* tetragonal Sc2MnCuC (P4/mmm, No. 123): r²SCAN interband ε2 (3 eV) 12, interband ε2 (5 eV) 6.5
* BaMg2ZnGe (I4mm): r²SCAN interband ε2 (0.5 eV) 18, interband ε2 (0.75 eV) 13, interband ε2 (1 eV) 8.9, interband ε2 (1.25 eV) 15, interband ε2 (1.5 eV) 26, interband ε2 (2 eV) 22
* rhombohedral NiAuO2 (R-3m, No. 166): r2SCAN+U interband ε2 (0.5 eV) 12, interband ε2 (0.75 eV) 5.7, interband ε2 (1 eV) 9.6, interband ε2 (1.25 eV) 3.6, interband ε2 (1.5 eV) 2.1, interband ε2 (2 eV) 1.9
* Sr2RhPtSn4 (Amm2): r²SCAN interband ε2 (0.5 eV) 41, interband ε2 (0.75 eV) 27, interband ε2 (1 eV) 24, interband ε2 (1.25 eV) 16, interband ε2 (1.5 eV) 12, interband ε2 (2 eV) 12
* rhombohedral Cu3Rh3Se8 (R-3m, No. 166): r²SCAN interband ε2 (3 eV) 10, interband ε2 (5 eV) 4.3
* tetragonal Y3Pd12Ga (P4/mmm, No. 123): r²SCAN interband ε2 (3 eV) 20, interband ε2 (5 eV) 9.1
* monoclinic Hf2W2C3 (C2/m, No. 12): r²SCAN interband ε2 (0.5 eV) 54, interband ε2 (0.75 eV) 31, interband ε2 (1 eV) 23, interband ε2 (1.25 eV) 20, interband ε2 (1.5 eV) 17, interband ε2 (2 eV) 13
* monoclinic TiSbS4 (P2/m, No. 10): r2SCAN+rVV10 interband ε2 (0.5 eV) 0.03, interband ε2 (0.75 eV) 0.44, interband ε2 (1 eV) 3.1, interband ε2 (1.25 eV) 11, interband ε2 (1.5 eV) 10, interband ε2 (2 eV) 5.8